DFT results

We ran r²SCAN on MgV3Ru4 (P4/mmm) and found that its unscreened plasma energy of the conduction electrons is 3.53 eV, its minimum unscreened plasma energy over polarizations is 1.51 eV, its lowest bulk plasmon energy is 11.53 eV, its total solar absorptance of an opaque surface is 38 %, its luminous transmittance of a 10 nm thick film is 8 % and its hyperbolic bandwidth is 0.00 eV.
We ran r²SCAN on Au5Pd6Ca (Immm) and found that its imaginary part of the interband dielectric function at 3 eV is 11 and its imaginary part of the interband dielectric function at 5 eV is 5.3.